Ti8CN4 (space group R-3m)
functional: HSE06
average DOS within approximately ±0.4 eV of the Fermi level: 0.412 states/eV per atom

Nb3Ru (space group P4/mmm)
functional: SG4
average DOS within approximately ±0.4 eV of the Fermi level: 0.634 states/eV per atom

Pd2AgSn4 (space group R-3m, no. 166)
functional: vdW-DF-cx
average DOS within approximately ±0.4 eV of the Fermi level: 0.385 states/eV per atom

6R-tantalum(IV) selenide (space group R3m, no. 160)
functional: HSE12s
average DOS within approximately ±0.4 eV of the Fermi level: 0.473 states/eV per atom

Sr2NiGe (space group R3m, no. 160)
functional: r²SCAN
average DOS within approximately ±0.4 eV of the Fermi level: 0.820 states/eV per atom

Ti4Rh2Pt2Cu3AgAl4 (space group I-42m, no. 121)
functional: r²SCAN
average DOS within approximately ±0.4 eV of the Fermi level: 0.540 states/eV per atom
mixing energy relative to Ti2RhPtCu2Al2 and Ti2RhPtAg2Al2 in the P-4m2 structure: 7.210 meV per atom

Sc2PtPd (space group P4/mmm, no. 123), neutral V_Pd, 32-atom cell
functional: r²SCAN
average DOS within approximately ±0.4 eV of the Fermi level: 0.623 states/eV per atom

Ti10VSb5 (space group C2), neutral Sb vacancy (next to 10 Ti), 32-atom cell
functional: r²SCAN+SOC
average DOS within approximately ±0.4 eV of the Fermi level: 0.956 states/eV per atom

Ti3Te2 (space group I4/mmm)
functional: HSE06+D3(BJ)
average DOS within approximately ±0.4 eV of the Fermi level: 0.531 states/eV per atom

Ca2MnNi3As4 (space group C222), P substituting for As (site 1 of 3), 1 in 12
functional: PBEsol
average DOS within approximately ±0.4 eV of the Fermi level: 0.507 states/eV per atom
DOS spin polarization near EF: 3.32 %
net μ_spin per cell: 10.26 Bohr magnetons
largest on-site spin moment: 3.188 Bohr magnetons

AgCu3 (space group R-3m, no. 166)
functional: LDA
average DOS within approximately ±0.4 eV of the Fermi level: 0.291 states/eV per atom

CePtIn (space group P-62m, no. 189)
functional: mBEEF
remark: doubtful: the average over energy may be far from the value at the Fermi level itself, and can even change the other way
average DOS within approximately ±0.4 eV of the Fermi level: 3.183 states/eV per atom

Y6NiSb2 (space group P-62m, no. 189), neutral Y_i, 27-atom cell
functional: LDA
average DOS within approximately ±0.4 eV of the Fermi level: 1.034 states/eV per atom
largest on-site spin moment: 0.000 Bohr magnetons

MnSn2SbO8 (space group Cmmm, no. 65), neutral V_O (next to 1 Mn, 1 Sb and 1 Sn), 24-atom cell
functional: r²SCAN
average DOS within approximately ±0.4 eV of the Fermi level: 0.044 states/eV per atom
DOS spin polarization near EF: 99.74 %
net μ_spin per cell: 8 Bohr magnetons
largest on-site spin moment: 3.467 Bohr magnetons

V6CrRu (space group P4/mmm, no. 123)
functional: LDA
average DOS within approximately ±0.4 eV of the Fermi level: 1.074 states/eV per atom

Mg3Cu2Zn2P4 (space group P-3m1, no. 164)
functional: r²SCAN+SOC
average DOS within approximately ±0.4 eV of the Fermi level: 0.050 states/eV per atom

Zr4Ta2C5 (space group C2/m), Ge substituting for C (site 2 of 3), 1 in 15
functional: MS-B86bl
average DOS within approximately ±0.4 eV of the Fermi level: 0.294 states/eV per atom

Zr3AlC (space group Cmcm), neutral Al-on-Zr antisite (14-fold site), 30-atom cell
functional: r²SCAN
average DOS within approximately ±0.4 eV of the Fermi level: 0.625 states/eV per atom

Ta4TiWMo10 (space group Cmmm, no. 65)
functional: TM
average DOS within approximately ±0.4 eV of the Fermi level: 0.605 states/eV per atom
mixing energy relative to Ta2TiMo5 and Ta2WMo5 in the I4/mmm structure: -5.787 meV per atom

Pd3SbO8 (space group R-3m, no. 166), neutral Sb_Pd, 24-atom cell
functional: OFR2
average DOS within approximately ±0.4 eV of the Fermi level: 0.449 states/eV per atom

RuNi3InSi7 (space group P1), close pair
functional: r²SCAN
average DOS within approximately ±0.4 eV of the Fermi level: 0.262 states/eV per atom

Hf2TiNbSi8 (space group C222, no. 21), Sc_Hf, 1 in 8
functional: AM05
average DOS within approximately ±0.4 eV of the Fermi level: 0.291 states/eV per atom

Sc2IrCo (space group P4/mmm, no. 123), Y_Sc, 1 in 16
functional: r²SCAN
average DOS within approximately ±0.4 eV of the Fermi level: 0.390 states/eV per atom
DOS spin polarization near EF: 1.00 %
net μ_spin per cell: 3.134 Bohr magnetons
largest on-site spin moment: 1.263 Bohr magnetons

TiPt2Se3Te3 (space group P3m1, no. 156), Br_Te (site 3 of 3), 1 in 12
functional: optPBE-vdW
average DOS within approximately ±0.4 eV of the Fermi level: 0.490 states/eV per atom
DOS spin polarization near EF: 21.76 %
net μ_spin per cell: 1.448 Bohr magnetons
largest on-site spin moment: 0.379 Bohr magnetons